First-principles data

## Ag3ZnF6 (P21/c)
r2SCAN shifted to the HSE06 gap results
calculated onset energy in excess of the band gap E$_g$: 0.01 eV
optical absorption edge at 10 μm⁻¹ (direct transitions only): 1.66 eV
optical absorption coefficient for vertical transitions at a wavelength of 589 nm: 28 per μm
ideal solar conversion efficiency of a 0.5 micron thick PV cell without phonon-assisted absorption: 29.2 %

## NpOCl$_2$ (Immm)
r2SCAN+rVV10 results
calculated smallest direct band-gap energy E$_g$,dir: 1.52 eV
calculated band gap in the presence of spin-orbit coupling: 1.23 eV